monoclinic NiAgCo<sub>3</sub> [Cm] / PBEsol / ΔH<sub>f</sub> 0.2 eV atom⁻¹